the surface reaction CH2C(C)C* + O* ⟶ CHC(C)C* + OH* on the Ru(10-15) slab was studied in harmonic transition-state theory on optB88-vdW//rev-vdW-DF2 (remark: the same calculation in rev-vdW-DF2 missed its lab check on barriers), where its log10 of the forward rate constant in site⁻¹ s⁻¹ at 200 °C and unit coverages equals -7.9, its log10 of the forward rate constant in site⁻¹ s⁻¹ at 300 °C and unit coverages equals -4.2, its log10 of the forward rate constant in site⁻¹ s⁻¹ at 400 °C and unit coverages equals -1.7 and its common logarithm of the rate constant of the back reaction in s⁻¹ per site, at 300 °C and unit coverages equals 4.2.